Computed values

With PET-MAD-S 1.6 (machine-learned potential), we obtain for Fr2AgGaF6 (space group Fm-3m) (+1.5% biaxial strain in the (111) plane, other dimensions held) (remark: without LO-TO splitting) a highest phonon wavenumber at q = 0 (without LO–TO splitting) of 460 cm-1.
Calculations on tetragonal OCl2 (space group No. 141) with rVV10 (remark: without LO-TO splitting) yield a highest phonon wavenumber at q = 0 (without LO–TO splitting) of 575 cm-1.
With r²SCAN, we obtain for hexagonal LaCuAs (space group No. 194) (lattice parameters set to LaAgAs values) (remark: without LO-TO splitting) a highest phonon wavenumber at q = 0 (without LO–TO splitting) of 144 cm-1.
With PBEsol, we obtain for Ga3AlPAs3 (space group Pmm2) (+1.5% uniaxial strain along [010]) (remark: without LO-TO splitting) a highest phonon wavenumber at q = 0 (without LO–TO splitting) of 412 cm-1.
Calculations on tetragonal LaScCu2O2Te2 (space group No. 99) with MACE-MPA-0 (machine-learned potential) (remark: without LO-TO splitting) yield a highest phonon wavenumber at q = 0 (without LO–TO splitting) of 427 cm-1.
With PBEsol, we obtain for tetragonal W2Ti2CuAl3 (space group No. 99) (remark: without LO-TO splitting) a highest phonon wavenumber at q = 0 (without LO–TO splitting) of 371 cm-1.
With r²SCAN, we obtain for orthorhombic W4Mo (space group No. 69) (uniaxial [010] strain of +2.4%) (remark: without LO-TO splitting) a highest phonon wavenumber at q = 0 (without LO–TO splitting) of 237 cm-1.
With PET-OMat-S (machine-learned potential), we obtain for trigonal Ag3CuAl2 (space group No. 156) (remark: without LO-TO splitting) a highest phonon wavenumber at q = 0 (without LO–TO splitting) of 299 cm-1.
With PET-OMAD-S (machine-learned potential), we obtain for HfNiP (space group P-6m2) (+1.2% biaxial strain in the (0001) plane) (remark: without LO-TO splitting) a highest phonon wavenumber at q = 0 (without LO–TO splitting) of 421 cm-1.
With MACE-MPA-0 (machine-learned potential), we obtain for tetragonal Cu8PdPt (space group No. 83) (remark: without LO-TO splitting) a highest phonon wavenumber at q = 0 (without LO–TO splitting) of 222 cm-1.
Calculations on rhombohedral YSc2AlN4 (space group No. 166) (at 6 gigapascals) with PET-OMat-S (machine-learned potential) (remark: without LO-TO splitting) yield a highest phonon wavenumber at q = 0 (without LO–TO splitting) of 667 cm-1.
With r²SCAN, we obtain for tetragonal CaNiAgSi2 (space group No. 119) (lattice parameters set to CaNiCuSi2 values) (remark: without LO-TO splitting) a highest phonon wavenumber at q = 0 (without LO–TO splitting) of 482 cm-1.